Hf4AsN4Te in P-3m1, #164
functional: r2SCAN
bulk modulus: 149 GPa

WRe3ON7H4 in Pm, scheme: MBD-FI, parts: layers
functional: HSE06 without dispersion (on r2SCAN+rVV10's structures)
exfoliation energy in HSE06 without a dispersion term: 90.2 meV/Å²